DFT results

double perovskite La2ZnRhO6 by DFT-r2SCAN => shear modulus 58 GPa, Young's modulus 156 GPa
Si2Se (Cmcm), orbitals: Se Si by r2SCAN+rVV10 => share of Se p at the bottom of a free layer's empty states 0.00 %, share of Si s at the bottom of a free layer's empty states 22 %, share of Si p at the bottom of a free layer's empty states 61 %
magnesium vanadium oxide MgVO2 (R-3m) by r2SCAN+U => formation energy -2.59 eV/atom
HfV2O6 (C2/m) by DFT-HSE06 (remark: the magnetic order is undecided) => magnetic moment 0.00 μB/atom
B33 HfNi(010) surface (Cmcm) by DFT-r2SCAN (remark: on (010), with the saddle 0.43 eV below the gas) => barrier to splitting gaseous NH3 in r2SCAN 0.00 eV
Y2Rh12Si7 (P-3) by DFT-r2SCAN => density 8.62 g/cm³, energy above competing phases -32 meV/atom, cohesive energy 6.07 eV/atom, states at Fermi level 0.29 per eV per atom
Ca3(BO3)2(01-15) surface (R-3c) by DFT-r2SCAN => surface energy 0.87 J/m2
SiP2O7 (P63/m), H interstitial by derived from the study of a defect (r2SCAN, against HSE06's band edges), and from the study of self-trapping (r2SCAN, with the carrier's self-interaction removed) => cost of replacing a hole by a proton -1.13 eV
nickel silicide Ni3Si4 (Pnma), (100) face, non-spin-polarized by DFT-r2SCAN => surface energy 1.26 J/m2
ZrNbO4F (P2221) by DFT-r2SCAN => volume 13.3 Å³/atom
magnesium indium sulfide MgIn2S4 (Imma) by DFT (LDA) => bulk modulus 77 GPa
monoclinic Ba2BiTaO6(001) surface by DFT-r2SCAN => surface energy 0.73 J/m2
Sc5MgGa3 (P63/mcm), (11-22) surface by DFT-r2SCAN => surface energy 1.37 J/m2
Ba-Pt-In compound BaPt2In3 (C2/m), neutral In vacancy defect, In-rich limit by DFT-r2SCAN => formation energy 1.08 eV
Ag2CdZn3Ga2S8 (P1) by an optimally tuned hybrid (PBE-based) => tuned share of exact exchange at short range 30.1 %, spread of the Wannier function that it's tuned on 2.16 Å²
thallium mercury telluride Tl2HgTe2 (Pbam) by r2SCANh => calculated least direct gap 1.24 eV, density 7.72 g/cm³, energy above competing phases 42 meV/atom